DFT results

Substitutional manganese in diamond cubic Si (space group Fd3̄m, no. 227) (charge -2, spin 5/2, about Td symmetry, nucleus: Si with 4 Si at 2.34 to 2.36 Å, 5.96 Å from the atom with the most spin, mean of 12 alike) was studied in DD-PBE0 on HSE06 geometries, where its net spin on the atom (in its Voronoi cell) equals 0.013 electrons.